Calculations on the gas-phase reaction AlH3(NH2Me) → AlH3 + MeNH2 with r²SCAN-D4//PBE0-D3(BJ) (remark: this method missed its lab check) yield a ΔH<sub>diss</sub>(298 K) of the bond of 134.1 kJ mol⁻¹.

With ωB97M(2)//PBE0-D3(BJ), we obtain for the gas-phase reaction GaMe2(StBu) → GaMe2 + StBu (remark: not checked against measurements) a ΔH<sub>diss</sub>(298 K) of the bond of 356.2 kJ mol⁻¹.

With ωB97M(2)//PBE0-D3(BJ), we obtain for the gas-phase reaction ZrF4(OH2) → ZrF4 + H2O (remark: not checked against measurements) a ΔH<sub>diss</sub>(298 K) of the bond of 68.5 kJ mol⁻¹.

Calculations on the gas-phase reaction Si(OH)4 → Si(OH)3 + OH with ωB97M-V//PBE0-D3(BJ) (remark: not checked against measurements) yield a ΔH<sub>diss</sub>(298 K) of the bond of 577.0 kJ mol⁻¹, a free energy change ΔG for the reaction at 298 K, 1 bar of 526 kJ mol⁻¹, a free energy change ΔG for the reaction at 500 K, 1 bar of 491 kJ mol⁻¹ and a free energy change ΔG for the reaction at 700 K, 1 bar of 457 kJ mol⁻¹.

With ωB97M-V//PBE0-D3(BJ), we obtain for the gas-phase reaction PtMe2(tmeda) → PtMe2 + tmeda (tmeda: tetramethylethylenediamine) (remark: not checked against measurements) a ΔH<sub>diss</sub>(298 K) of the bond of 218.6 kJ mol⁻¹, a free energy change ΔG for the reaction at 298 K, 1 bar of 156 kJ mol⁻¹, a free energy change ΔG for the reaction at 500 K, 1 bar of 114 kJ mol⁻¹ and a free energy change ΔG for the reaction at 700 K, 1 bar of 73 kJ mol⁻¹.

With CCSD(T)//PBE0-D3(BJ), we obtain for the gas-phase reaction SnCl4(AsH3) → SnCl4 + AsH3 (remark: not checked against measurements; a ligand is only loosely held) a ΔH<sub>diss</sub>(298 K) of the bond of 5.7 kJ mol⁻¹.

Calculations on the gas-phase reaction Mo(PF3)6 → Mo(PF3)5 + PF3 with ωB97M(2)//PBE0-D3(BJ) (remark: this method missed its lab check) yield a ΔH<sub>diss</sub>(298 K) of the bond of 189.9 kJ mol⁻¹.

With ωB97M-V//PBE0-D3(BJ), we obtain for the gas-phase reaction V(OH)4 → V(OH)3 + OH (remark: not checked against measurements) a ΔH<sub>diss</sub>(298 K) of the bond of 368.8 kJ mol⁻¹, a free energy change ΔG for the reaction at 298 K, 1 bar of 315 kJ mol⁻¹, a free energy change ΔG for the reaction at 500 K, 1 bar of 280 kJ mol⁻¹ and a free energy change ΔG for the reaction at 700 K, 1 bar of 244 kJ mol⁻¹.

Calculations on the gas-phase reaction GaCl(OiPr)2 → GaCl(OiPr) + OiPr with CCSD(T)//PBE0-D3(BJ) (remark: not checked against measurements) yield a ΔH<sub>diss</sub>(298 K) of the bond of 386.1 kJ mol⁻¹.

With PBE0-D3(BJ), we obtain for the gas-phase reaction MgH2 → MgH + H (remark: not checked against measurements) a ΔH<sub>diss</sub>(298 K) of the bond of 275.4 kJ mol⁻¹ and an entropy change of the reaction at 298 K and 1 bar of 113 J/(mol K).

Calculations on the gas-phase reaction Ti(NMe2)3(OH) → Ti(NMe2)2(OH) + NMe2 with ωB97M-V//PBE0-D3(BJ) (remark: not checked against measurements; unsure, as CCSD(T) disagrees) yield a ΔH<sub>diss</sub>(298 K) of the bond of 306.3 kJ mol⁻¹, a free energy change ΔG for the reaction at 298 K, 1 bar of 248 kJ mol⁻¹, a free energy change ΔG for the reaction at 500 K, 1 bar of 208 kJ mol⁻¹ and a free energy change ΔG for the reaction at 700 K, 1 bar of 168 kJ mol⁻¹.

With r²SCAN-D4//PBE0-D3(BJ), we obtain for the gas-phase reaction SiCl2(NMe3) → SiCl2 + NMe3 (remark: not checked against measurements) a ΔH<sub>diss</sub>(298 K) of the bond of 116.0 kJ mol⁻¹.

With r²SCAN-D4//PBE0-D3(BJ), we obtain for the gas-phase reaction Ti(OMe)4(NHMe2) → Ti(OMe)4 + HNMe2 (remark: not checked against measurements) a ΔH<sub>diss</sub>(298 K) of the bond of 60.1 kJ mol⁻¹.

Calculations on the gas-phase reaction As(iPr)Cl2 → AsCl2 + iPr with PBE0-D3(BJ) yield a ΔH<sub>diss</sub>(298 K) of the bond of 236.3 kJ mol⁻¹ and an entropy change of the reaction at 298 K and 1 bar of 191 J/(mol K).

With r²SCAN-D4//PBE0-D3(BJ), we obtain for the gas-phase reaction ZrCl3Br → ZrCl2Br + Cl (remark: not checked against measurements) a ΔH<sub>diss</sub>(298 K) of the bond of 480.7 kJ mol⁻¹.

Calculations on the gas-phase reaction SiF(NMe2)3 → SiF(NMe2)2 + NMe2 with PBE0-D3(BJ) (remark: not checked against measurements) yield a ΔH<sub>diss</sub>(298 K) of the bond of 400.1 kJ mol⁻¹ and an entropy change of the reaction at 298 K and 1 bar of 201 J/(mol K).